the study of a defect (r²SCAN, against HSE06's band edges) run on zinc-blende InP [F-43m], interstitial C finished: defect formation energy E_f (EF at midgap, most favorable chemical potentials) = 4.82 eV
the study of a defect (r²SCAN, against HSE06's band edges, with one trapped carrier's self-interaction removed) run on CdSe4Zn3 [P-43m, #215], Li(Zn) finished: defect formation energy E_f (EF at midgap, most favorable chemical potentials) = 0.08 eV